Computed values

Within DD-r2SCAN, the N(i)-Hf(Al) complex in AlN (lowest formation energy configuration for each q) (remark: not checked against measurements) is found to have a minimum eigenvalue of the elastic dipole tensor P(q = -2), electron chemical potential at the VBM (positive for a defect that expands the host) of 4.0 eV, an intermediate principal component of the defect elastic dipole in charge state -2, Fermi energy at the valence-band maximum, positive for a defect that expands the host of 32.1 eV and an elastic dipole tensor, max. principal value (q = -2, EF at VBM, > 0 for expansion) of 39.5 eV.